{"compound": "bare (10-10)-oriented GaN surface", "system": "ordered monolayer of the thiol C6HF5S (R-SH → RS* + H*, R = pentafluorophenyl, H* on a surface anion)", "method": "r²SCAN+rVV10 on rev-vdW-DF2 geometries", "remark": "this kind of calculation missed its lab check", "packing density with the lowest energy per molecule among 2.43, 3.04 and 4.06 [molecules/nm²]": 3.04}
{"compound": "bare tetragonal SrTiO3(001), TiO2-ended", "system": "ordered monolayer of the alcohol C8H18O (R-OH → RO* + H*, R = octyl, H* on a surface anion)", "method": "BEEF-vdW on rev-vdW-DF2 geometries", "remark": "this kind of calculation missed its lab check", "most favorable packing density by energy per molecule (3.3 or 4.95) [molecules/nm²]": 3.30}
{"compound": "bare monoclinic ZrO2(001)", "system": "ordered monolayer of the carboxylic acid C9H18O2 (R-COOH → RCOO* + H*, R = octyl, H* on a surface anion)", "method": "rev-vdW-DF2", "remark": "this kind of calculation missed its lab check; at one density or more, includes a rearrangement of the surface", "most favorable packing density by energy per molecule (2.48 or 3.73) [molecules/nm²]": 2.48}
{"compound": "clean rutile TiO2(110) slab", "system": "ordered monolayer of the amine C10H6F17N (R-NH2 → RNH2*, R = 1H,1H,2H,2H-perfluorodecyl)", "method": "r²SCAN+rVV10 on rev-vdW-DF2 geometries", "remark": "this kind of calculation missed its lab check; sensitive to the slab's thickness", "packing density with the lowest energy per molecule among 2.09, 2.61 and 3.49 [molecules/nm²]": 2.09}